According to DFT-r2SCAN, Co<sub>2</sub>Fe<sub>5</sub> (C2/m, No. 12) has a net magnetic moment μ of 2.41 Bohr magnetons per atom.
According to DFT (LDA), MnCa<sub>2</sub>O<sub>3</sub> (Immm, No. 71) has a net magnetic moment μ of 0.00 Bohr magnetons per atom.
At the AM05 level, Pd<sub>4</sub>Fe (I4/m, No. 87) (spins up-up-down) shows a net magnetic moment μ of 0.28 Bohr magnetons per atom.
According to rev-vdW-DF2, VTe<sub>2</sub> (R3m, No. 160) (at 0.5 GPa) has a net magnetic moment μ of 0.27 Bohr magnetons per atom.